Simulation summary

Compound	Symmetry	System	Theory	Calculated lowest direct bandgap [eV]
AlGeO6Ta	P42nm	+3% [001] uniaxial strain, lateral dimensions fixed	r²SCAN0	4.684
ordered GaAs0.4Sb0.6	I-4m2	+2.4% [110] uniaxial strain, lateral dimensions fixed	evGW0@r²SCAN	0.744
B3In2N5	I-4m2	pressurized to 2 GPa	DFT (r2SCAN)	0.931
ordered In0.25Al0.75P	P-4m2	-	DFT-LDA	1.461